DFT results

When the reaction AsH3(g) + Cl* → AsH2* + HCl(g) (exchange with a surface group; the molecule's H atom bonds to the surface group's Cl atom, and the rest of the molecule stays on the surface) at a surface In atom on otherwise clean (110)-oriented InP surface (with an H-terminated P neighbour, 1.47 nm² supercell) is calculated with r²SCAN+rVV10 (remark: the saddle may be that of another motion), the Bader atomic charge Q(In) of the reacting atom in the transition-state structure is 0.96 e, the Bader atomic charge Q(Cl) of the reacting atom in the transition-state structure is -0.30 e, the Bader atomic charge Q(As) of the reacting atom in the transition-state structure is 0.17 e and the Bader atomic charge Q(H) of the reacting atom in the transition-state structure is 0.33 e.
We ran r²SCAN+rVV10 on the reaction O-InMe2* + OH → O-InMe(OH)* + Me (ligand's substitution by a radical; following O-H* + InMe3 → O-InMe2* + CH4; the grafted In is bonded to one O and one OH of the surface) on bixbyite In₂O₃(111) with a bridging hydroxyl coverage of 3.4 OH/nm² (surface cell area 1.78 nm²) and found that its Bader atomic charge Q(In) of the reacting atom in the transition-state structure is 1.52 e, its Bader atomic charge Q(C) of the reacting atom in the transition-state structure is -0.26 e and its Bader atomic charge Q(O) of the reacting atom in the transition-state structure is -1.22 e.
When the reaction AsH3(g) → AsH2* + H* (dissociative adsorption; AsH2 goes to the In atom and H to the As atom) at two bonded surface atoms (bare In and bare As) on clean GaAs (110) (surface cell area 1.35 nm²) is calculated with r²SCAN+rVV10, the Bader atomic charge Q(In) of the reacting atom in the transition-state structure is 0.80 e and the Bader atomic charge Q(H) of the reacting atom in the transition-state structure is 0.00 e.